Computed values

P42/nmc tetragonal Hf₀.₅Zr₀.₅O₂, Co on 6.25% of cation sites, compensating O vacancies on 3.12% of O sites (stress-free, one quasi-random Hf15Zr15Co2O62 cell) was studied in r2SCAN+rVV10, where its effective coordination number of Co equals 4.9, its mean bond length of cobalt atoms equals 2.068 Å, its effective coordination number of Hf equals 6.5, its mean bond length of hafnium atoms equals 2.129 Å, its effective coordination number of Zr equals 6.9 and its mean bond length of zirconium atoms equals 2.157 Å.
Within rev-vdW-DF2, SiC adsorbed at the Ru/Si-terminated (110) face of CsCl-type RuSi is found to have a Bader charge on the adsorbate (net) of -0.98 e, a ΔΦ (after minus before adsorption) at one adsorbate per 0.97 nm² of 0.02 eV and a highest harmonic vibrational frequency of the adsorbate of 987 cm^-1.
Within r²SCAN, an O atom (bonded to 2 In and 1 Ga; 3.06 Å from the defect) at an O vacancy holding one H (charge -1; as H on metal; the missing O was bonded to 2 In, 1 Ga and 1 Zn; nearest metals In at 1.9 Å, Ga at 1.9 Å, Zn at 2.0 Å, In at 2.7 Å and Ga at 3.6 Å) in amorphous InGaZnO4 (cooled at 270 K/ps) (remark: such values missed their lab check; a learned potential made the glass; it may ionize in a larger cell; metals trap two of the electrons, and in HSE06 such forms are almost never as stable as charge +1) is found to have a ¹⁷O QCC (C_Q) of 5.76 MHz and an EFG asymmetry parameter η of 0.31.
Within HSE06 ΔSCF on r2SCAN+rVV10 geometries, a C atom (in CH3O3S; bonded to 3 H and S) of the adsorbed product of the step OH* + MeSO3H → O3SMe* + H2O on bixbyite (Ia-3) In₂O₃ with a hydroxylated (111) face carrying bridging OH at an areal density of 3.4 nm⁻² (coverage 0.56 per nm²) (remark: its lab check passed, but had no case like this; the product may have lower forms) is found to have a C 1s BE (vs. E_vac of the adsorbate-free surface, one-point calibration to experiment) of 290.92 eV.
The initial uptake of MoO2Cl2 after the inhibitor (dimethylamino)trimethylsilane (100 Pa; a layer with a one-molecule gap in each cell wherever it stays) on bare Mo(110) versus amorphous TiO2 with 4.1 OH per nm² (precursor at 10 Pa) was studied in transition-state theory on r2SCAN+rVV10 (no better than guessing on published processes) (remark: this method missed its lab check on sticking probabilities; first steps on ideal surfaces, not a film's selectivity; one patch of a glass that a learned potential made; this approach missed its lab check on selectivity; uptake on Mo(110) may be too high; uptake on TiO2 may be too low), where its lg of the substrate-to-substrate uptake rate ratio, Mo(110) divided by TiO₂, T = 250 °C equals 2.5, its lg of the substrate-to-substrate uptake rate ratio, Mo(110) divided by TiO₂, T = 400 °C equals 3.2 and its lg of the substrate-to-substrate uptake rate ratio, Mo(110) divided by TiO₂, T = 550 °C equals 3.6.
Within r2SCAN+rVV10 with HSE06 band edges, the Sn_Se defect in α-germanium selenide (#62) (remark: a charge may not be stable) is found to have a ZPL energy for hole capture by the -1 charge state of 0.74 eV, a relaxation energy E_rel (hole capture, initial charge -1) of 0.17 eV, a mean energy of the phonons coupled to hole capture by a centre of charge -1 of 16 meV, a lower limit of the Huang-Rhys parameter for hole capture at q = -1 of 10.5, a classical nonradiative hole-trapping barrier (defect charge -1 before capture) of 0.48 eV and an emission FWHM at room temperature for hole capture in charge state -1 of 0.22 eV.
Within transition-state theory on RPBE with r2SCAN+rVV10's prefactor, a lone cobalt adatom on a pseudomorphic Ta monolayer film on Mo(110) (remark: not checked against measurements; functionals disagree on its spin; the added element's arrangement is assumed) is found to have a jump rate per path along the easiest diffusion direction at 25 °C of 5500 s⁻¹, a jump rate per path along the easiest diffusion direction at 100 °C of 290000 s⁻¹, a jump rate per path along the easiest diffusion direction at 250 °C of 2.7e+07 s⁻¹ and a jump rate per path along the easiest diffusion direction at 400 °C of 3.4e+08 s⁻¹.
Within PBE0-D3(BJ)/SMD//B3LYP-D4, the H₃O⁺-promoted hydrolysis of the Si–N bond of the Si3N4 model cluster Si(NH₂)₂(OH)-N(SiH₃)₂ in water (3 further explicit waters, etchant at 1 mol/L, associative path) (remark: this method missed its lab check; probably overstates the barrier, as another protonated group would leave first; ωB97M-V's Si-N barriers are far below those from measured etch rates) is found to have a Gibbs free energy barrier at 25 °C (largest rise from the reactants or any preceding minimum) of 68.5 kJ mol⁻¹ and a log10 of the reaction rate per bond in 1/s from the Eyring equation at 25 °C with 1 M etchant of 0.8.
Within r2SCAN+rVV10, the reaction AlMe3 → AlMe2* + Me* (AlMe3 = trimethylaluminium) on a-HfO₂ with an OH site density of 6.7 sites/nm² (1.19 nm² cell) (remark: one patch of a glass that a learned potential made) is found to have a net Bader charge of the reacting Hf atom at the TS of 2.67 e, a net Bader charge of the reacting O atom at the TS of -1.31 e, a net Bader charge of the reacting Al atom at the TS of 2.43 e and a net Bader charge of the reacting C atom at the TS of -0.74 e.
Mg on Sn's site in rutile SnO2 (P42/mnm) (charge +1, spin 3/2, about Cs symmetry, nucleus: Sn with 6 O at 2.06 to 2.10 Å, 4.26 Å from the atom with the most spin, mean of 2 alike) was studied in PBEsol on HSE06 geometries (remark: a lower, rearranged state exists; the ground state is unsure; not a gapped ground state in this method), where its Voronoi spin population of the atom equals -0.001 electrons.
A surface Cu atom (bonded to 9 Cu, and to C of the adsorbate; 0.2 Å above the adsorbate-free surface's top heavy atom; one of 2 alike) beside the adsorbed product of the step Mo(CO)6 → Mo(CO)5* + CO* on bare Cu(111) (coverage 1.14 per nm²) was studied in r2SCAN ΔSCF on r2SCAN+rVV10 geometries (remark: its lab check passed, but had no case like this; the product may have lower forms), where its Cu 2p3/2 BE (vs. EF, one-point calibration to experiment) equals 932.65 eV, its Cu 2p3/2 BE shift from the substrate signal equals -0.15 eV, its initial-state term of ΔEB(Cu 2p3/2) relative to the substrate line equals -0.22 eV and its relaxation contribution to the Cu 2p3/2 chemical shift with respect to the substrate peak equals 0.07 eV.
An O atom (in ClMoO2; bonded to Mo, and to Ru of the surface; one of 2 alike) of reacted MoO2Cl2 (split into ClMoO2 (on O and Ru) and Cl (on Ru)) on Ru(0001), with a quarter layer of O in hcp hollows (2×2) (coverage 0.99 per nm²) was studied in RPBE ΔSCF on r2SCAN+rVV10 geometries (remark: its lab check passed, but had no case like this; other products may be lower), where its O 1s BE (vs. EF, one-point calibration to experiment) equals 529.98 eV.